Calculated properties

V_OH defect (one H inside an O vacancy) in amorphous SnO2, average over 8 sites with 3 Sn around the site / HSE06 (remark: a learned potential made the glass; not checked against measurements; leaves out levels buried in the valence band; some of its traps are shallow in r2SCAN, and may ionise in a larger cell) / Ed − EC (filled KS defect level), q = -1: -0.65 eV
V_OH defect (one H inside an O vacancy) in a-Al-Sn-Zn-O with Al:Sn:Zn = 1:2:4, site mean / HSE06 (relaxed in HSE06) (remark: a learned potential made the glass; not checked against measurements; leaves out levels buried in the valence band, so may be too shallow; some of its traps are shallow in r2SCAN, and may ionise in a larger cell) / Ed − EC (filled KS defect level), q = -1: -1.09 eV